DFT results

Task: estimate the r²SCAN+rVV10 result for cubic antiperovskite Sr3GeO (space group Pm-3m).
Answer: computed direct band gap 0.07 eV

Q: What does HSE06 give for Li4PbPdO6 (space group C2)?
A: The computed direct band gap is 3.71 eV, the computed band-gap energy (incl. SOC) is 3.53 eV and the computed SOC-corrected minimum direct gap is 3.71 eV.